r2SCAN+rVV10 run on vitreous LaAlO₃, one He atom (remark: not checked against measurements; a learned potential made the glass; in some cells the top is approximate, as no saddle converged, or a lower site may be missing) finished: 5-cell median of the bottleneck energy on the easiest diffusion path through the glass, relative to the most stable site = 0.99 eV, zero-point-corrected migration barrier (maximum along the most favorable pathway through the glass, referenced to the deepest site, median of 5 simulation cells) = 1.00 eV
r2SCAN+rVV10 run on vitreous HfAl₂O₅, one N2 molecule (remark: not checked against measurements; a learned potential made the glass; for the intact gas, which may also react with the glass; in some cells counted from a lower form of the glass, or the gas is partly an ion, which semilocal DFT favours, or one of the path's saddles is unconfirmed, so the barrier may be too low, or a lower path may be missing, or the gas reacts beyond the saddle) finished: 5-cell median of the bottleneck energy on the easiest diffusion path through the glass, relative to the most stable site = 3.72 eV, zero-point-corrected migration barrier (maximum along the most favorable pathway through the glass, referenced to the deepest site, median of 5 simulation cells) = 3.71 eV